Computed values

Calculations on AlMn₃V₂ (Cmmm, no. 65) with r²SCAN+rVV10 (remark: doubtful) yield an electronic DOS in a window of about ±0.2 eV centered on the Fermi energy of 0.337 states/eV per atom, a spin polarization near EF of 57.83 % and a maximum spin magnetic moment on a single atom of 3.136 μ_B.
Calculations on RuW₃ (Immm, no. 71) with r²SCAN+SOC yield an electronic DOS in a window of about ±0.2 eV centered on the Fermi energy of 0.757 states/eV per atom and a ⟨vF⟩ of 4.307 10⁵ m/s.
With DFT-r2SCAN, we obtain for Al₃Ni₂Nb (P4/mmm, no. 123) an electronic DOS in a window of about ±0.2 eV centered on the Fermi energy of 0.385 states/eV per atom, a direction-averaged Drude plasma frequency of 4.858 eV, a ħω_p,ab of 4.827 eV, a Drude ħω_p (c-axis component) of 4.920 eV, a bulk resistivity × MFP, directional mean of 12.62 10⁻¹⁶ Ω m² and a product of resistivity and electron mean free path in the ab plane of 12.90 10⁻¹⁶ Ω m².
Calculations on TaBe₂ (P6/mmm, no. 191) (using the Be₂Zr cell parameters) with DFT-PBEsol yield an electronic DOS in a window of about ±0.2 eV centered on the Fermi energy of 0.395 states/eV per atom, a ⟨vF⟩ of 4.914 10⁵ m/s, a direction-averaged Drude plasma frequency of 4.530 eV, a ħω_p,ab of 3.534 eV, a Drude ħω_p (c-axis component) of 6.049 eV and a bulk resistivity × MFP, directional mean of 12.79 10⁻¹⁶ Ω m².
With mBEEF, we obtain for InNi₅ (C2/m, no. 12) an electronic DOS in a window of about ±0.2 eV centered on the Fermi energy of 0.668 states/eV per atom, a spin polarization near EF of -44.20 % and a maximum spin magnetic moment on a single atom of 0.629 μ_B.
Calculations on TaZn7 (Fm-3m) with DFT-PBEsol yield an electronic DOS in a window of about ±0.2 eV centered on the Fermi energy of 0.283 states/eV per atom.
With HSE12s, we obtain for NbTaAsP (Pmm2, no. 25) (biaxially strained by -3% in the (001) plane) an electronic DOS in a window of about ±0.2 eV centered on the Fermi energy of 0.107 states/eV per atom, an E(ε) − E(0) of 37.52 meV per atom and a direction-averaged in-plane stress σip (positive for tension) of -12.34 GPa.
Calculations on Al₃Ag₄ (Immm, no. 71) (biaxially strained by -1% in the (001) plane) with BEEF-vdW yield an electronic DOS in a window of about ±0.2 eV centered on the Fermi energy of 0.271 states/eV per atom, an E(ε) − E(0) of 1.432 meV per atom and a direction-averaged in-plane stress σip (positive for tension) of -1.223 GPa.
Calculations on WTi₄ (I4/m, no. 87) with TASK yield an electronic DOS in a window of about ±0.2 eV centered on the Fermi energy of 1.397 states/eV per atom.
With DFT-PBEsol, we obtain for SnSc (Cmcm, no. 63) an electronic DOS in a window of about ±0.2 eV centered on the Fermi energy of 0.590 states/eV per atom and a ⟨vF⟩ of 4.253 10⁵ m/s.
Calculations on PbPd₅ (C2/m, no. 12) with optB86b-vdW yield an electronic DOS in a window of about ±0.2 eV centered on the Fermi energy of 0.690 states/eV per atom.
With SCAN+rVV10, we obtain for Ru3Zn (P-6m2) (+2% biaxial strain in the (10-10) plane, other dimensions held) an electronic DOS in a window of about ±0.2 eV centered on the Fermi energy of 0.529 states/eV per atom and a ⟨vF⟩ of 5.263 10⁵ m/s.
Calculations on Ga₂Pd₃ (I4/mmm, no. 139) with DFT-PBEsol yield an electronic DOS in a window of about ±0.2 eV centered on the Fermi energy of 0.330 states/eV per atom.
Calculations on SnTa₄C₂P (P6̄m2, no. 187) with optB88-vdW yield an electronic DOS in a window of about ±0.2 eV centered on the Fermi energy of 0.401 states/eV per atom.
Calculations on GaAlNAs (P2221) (-2% biaxial strain in the (010) plane) with OFR2 (remark: doubtful: the average over energy may be far from the value at the Fermi level itself, and can even change the other way) yield an electronic DOS in a window of about ±0.2 eV centered on the Fermi energy of 0.170 states/eV per atom.
With DFT-HSE06, we obtain for Al₅Ni₄Ta (P4/mmm, no. 123) an electronic DOS in a window of about ±0.2 eV centered on the Fermi energy of 0.283 states/eV per atom.
With DFT-r2SCAN, we obtain for InIr₄Y (F4̄3m, no. 216) an electronic DOS in a window of about ±0.2 eV centered on the Fermi energy of 0.982 states/eV per atom, a direction-averaged Drude plasma frequency of 3.456 eV and a bulk resistivity × MFP, directional mean of 11.80 10⁻¹⁶ Ω m².
Calculations on AlNb₂Sc (P4/mmm, no. 123) with DFT-PBEsol (remark: doubtful: the average over energy may be far from the value at the Fermi level itself, and can even change the other way) yield an electronic DOS in a window of about ±0.2 eV centered on the Fermi energy of 0.742 states/eV per atom.
Calculations on GaZnCoIr (F4̄3m, no. 216) with HSE03 yield an electronic DOS in a window of about ±0.2 eV centered on the Fermi energy of 0.253 states/eV per atom and a ⟨vF⟩ of 8.769 10⁵ m/s.
With DFT-PBEsol, we obtain for AgPdSc (I4mm, no. 107) (using the ScAuAg cell parameters) an electronic DOS in a window of about ±0.2 eV centered on the Fermi energy of 0.608 states/eV per atom, a ⟨vF⟩ of 4.220 10⁵ m/s, a direction-averaged Drude plasma frequency of 4.437 eV, a ħω_p,ab of 4.360 eV, a Drude ħω_p (c-axis component) of 4.586 eV and a bulk resistivity × MFP, directional mean of 12.45 10⁻¹⁶ Ω m².
Calculations on Co₂PtSi₂ (P4/mbm, no. 127) with DFT-HSE06 yield an electronic DOS in a window of about ±0.2 eV centered on the Fermi energy of 0.411 states/eV per atom.
Calculations on Ni₂Ta (P6/mmm, no. 191) with r²SCAN+rVV10 yield an electronic DOS in a window of about ±0.2 eV centered on the Fermi energy of 1.196 states/eV per atom and a ⟨vF⟩ of 3.550 10⁵ m/s.
Calculations on InSnSb2 (Cmmm) (on the lattice of AuSnSb2) with mBEEF yield an electronic DOS in a window of about ±0.2 eV centered on the Fermi energy of 0.518 states/eV per atom.
With DFT-PBEsol, we obtain for Al₄Ti₅Y (P4/mmm, no. 123) (using the YSc₅Al₄ cell parameters) an electronic DOS in a window of about ±0.2 eV centered on the Fermi energy of 1.503 states/eV per atom, a spin polarization near EF of 9.78 % and a maximum spin magnetic moment on a single atom of 0.765 μ_B.